Al9Cu11 [P2/m] / r2SCAN meta-GGA / mean atoms-in-molecules (AIM) basin volume for Cu: 17.3 Å³ / mean atoms-in-molecules (AIM) basin volume for Al: 8.9 Å³
ordered Ge0.5Si0.5 [P-6m2] / r2SCAN meta-GGA / bulk modulus: 84 GPa
GaAg3Sr2Ge4 [P-4m2] / r2SCAN meta-GGA / real dielectric function ε1(633 nm): 3.3 / absorptive part ε2 of the complex permittivity for 633 nm light: 16
C4H10CoKN2O7 [P2/c] / r2SCAN+U+rVV10 shifted to the HSE06 gap / direct absorption onset at α = 1 μm⁻¹: 5.23 eV / computed optical absorption onset relative to Eg: 0.01 eV / direct absorption onset at α = 10 μm⁻¹: 5.39 eV / α_dir(589 nm): 0.00 per μm / maximum theoretical PV efficiency for a 0.5-micrometer-thick absorber (direct absorption only): 0.0 %
MnVAs2 [P-3m1] / r2SCAN meta-GGA / bulk modulus: 90 GPa
IrCa3Sr [C2/m] / r2SCAN meta-GGA / unscreened free-carrier plasma energy ħω_p: 2.64 eV / smallest eigenvalue of the unscreened plasma frequency tensor: 2.46 eV / energy of the lowest plasmon mode: 8.81 eV / plasmonic FOM (−Re ε/Im ε) at 633 nm: 0.64 / solar absorptance αs (opaque): 42 % / fraction of daylight transmitted by a 10-nm-thick film: 50 %
NH4Fe(HAsO4)2 [P-1] / r2SCAN+U / n(As 4s) per atom summed over filled states: 0.5 / occupied As 4s band center relative to the valence band maximum: -9.33 eV / n(As 4p) per atom summed over filled states: 1.2 / occupied As 4p band center relative to the valence band maximum: -5.27 eV / n(O 2p) per atom summed over filled states: 5.0 / occupied O 2p band center relative to the valence band maximum: -3.03 eV
NiFeTi2 [P4/mmm] / r2SCAN meta-GGA / wavelength at the reflectance minimum: 540 nm / reflectance at the dip: 48 %
Sc4Au3Zn [R-3m] / r2SCAN meta-GGA / Sc 3d projected DOS at the Fermi level (states/eV per Sc atom): 0.85 / Au 5d projected DOS at the Fermi level (states/eV per Au atom): 0.085 / Zn 3d projected DOS at the Fermi level (states/eV per Zn atom): 0.013
NpNaO3 [Cc] / r2SCAN+U / computed Eg^dir: 1.71 eV / computed fundamental gap including spin–orbit effects: 1.35 eV
potassium dichloroargentate [P2_1/c] / r2SCAN+rVV10 shifted to the HSE06 gap / refractive index at 589 nm in a direction 44° from the a axis: 1.77 / refractive index at 589 nm for light polarized along b: 1.82 / refractive index at 589 nm at 30° to the c axis: 1.83
AcHCl2 [P2_1/m] / r2SCAN meta-GGA / n(Ac 6d) per atom summed over filled states: 1.6 / n(Ac 5f) per atom summed over filled states: 0.4 / occupied Ac 5f band center relative to the valence band maximum: -1.59 eV / n(H 1s) per atom summed over filled states: 1.1 / occupied H 1s band center relative to the valence band maximum: -0.73 eV / n(Cl 3p) per atom summed over filled states: 5.4